Calculated properties

| Crystal | Space group | Theory | V/N [Å^3/atom] |
|---|---|---|---|
| Ag2 I3 | R-3c, rhombohedral | r2SCAN | 32 |